We ran PET-MAD-S 1.6+D3(BJ) (machine-learned potential) on W2S3Se (space group R3m) (-3.6% biaxial strain in the (0001) plane) and found that its volume is 17.5 Å³/atom.